Simulation summary

Ca-Si co-doped wurtzite AlN with 8.33% Ca and 8.33% Si on the cation sites, single-domain (0001) epitaxial film, -2% biaxial strain, alloy modeled by one Al$_{40}$Ca$_4$Si$_4$N$_{48}$ SQS | DFT-PBEsol (remark: the same calculation in r2SCAN+rVV10 missed its lab check) | d33,f (clamped film, out-of-plane): 3.36 pm/V
wurtzite GaN with Sc on 58.3% of the cation sites, stress-free, one quasi-random Sc28Ga20N48 cell, single domain | DFT-r2SCAN (remark: the same calculation in r2SCAN+rVV10 missed its lab check) | d$_{33}$,f of a substrate-clamped film along the c axis: 32.21 pm/V
Y-doped wurtzite Al$_{0.67}$Sc$_{0.33}$N with Y on 8.33% of cation sites, single-domain (0001) epitaxial film, +2% biaxial strain, alloy modeled by one Al$_{28}$Sc$_{16}$Y$_4$N$_{48}$ SQS | DFT-r2SCAN (remark: the same calculation in r2SCAN+rVV10 missed its lab check) | d33,f (clamped film, out-of-plane): 20.27 pm/V
HfO$_2$ (Pca2₁), biaxially strained (+3%) (001) film, monodomain state, direction 1 the long axis and direction 3 the polar axis, with P measured from fluorite | DFT (LDA) (remark: not checked against measurements) | d33,f (clamped film, out-of-plane): -6.77 pm/V
HfO$_2$:Sr (Pca2₁, 6.25% cation-site substitution, 3.12% of O sites vacant for charge balance), single-domain (001) epitaxial film at 0% in-plane biaxial strain, single Hf$_{30}$Sr$_2$O$_{62}$ SQS, 1 ∥ long axis, 3 ∥ polarization defined relative to the fluorite phase | r2SCAN+rVV10 (remark: not checked against measurements) | d33,f (clamped film, out-of-plane): -3.85 pm/V
Hf$_{0.5}$Zr$_{0.5}$O$_2$:Al (Pca2₁, 6.25% cation-site substitution, 1.56% of O sites vacant for charge balance), single-domain (111) epitaxial film at -2% in-plane biaxial strain, single Hf$_{15}$Zr$_{15}$Al$_2$O$_{63}$ SQS, 1 ∥ long axis, 3 ∥ polarization defined relative to the fluorite phase | DFT-r2SCAN (remark: not checked against measurements; the polar phase is strongly distorted) | d33,f (clamped film, out-of-plane): -6.00 pm/V
polar orthorhombic (Pca21) ZrO2 with Ti on 12.5% of the cation sites, (111) film at 0% biaxial strain, one quasi-random Zr28Ti4O64 cell, single domain, axis 1 the long one and 3 along the polarization as counted from fluorite | DFT (LDA) (remark: not checked against measurements) | d33,f (clamped film, out-of-plane): -2.34 pm/V
polar orthorhombic (Pca21) ZrO2, (101) film at +3% biaxial strain, single domain, axis 1 the long one and 3 along the polarization as counted from fluorite | DFT (LDA) (remark: not checked against measurements; functionals disagree widely) | d33,f (clamped film, out-of-plane): -1.28 pm/V